Calculated properties

Within DD-PBE0 on HSE06 geometries, the F-Ti pair (F_O–Ti_Hf) in ferroelectric orthorhombic hafnia (charge -1, spin 1, on the O site with 3 Hf at a mean 2.10 Å, about C1 symmetry, nucleus: Hf with 7 O at 2.06 to 2.22 Å, 3.37 Å from the atom with the most spin) (remark: hardly checked against measurements for such a metal; the electron may be partly the host's own; the isotropic part lacks core polarization) is found to have an A_iso(¹⁷⁷Hf) of 4.41 MHz and an axial part (A∥ − A_iso)/2 of the ¹⁷⁷Hf hyperfine tensor of -0.15 MHz.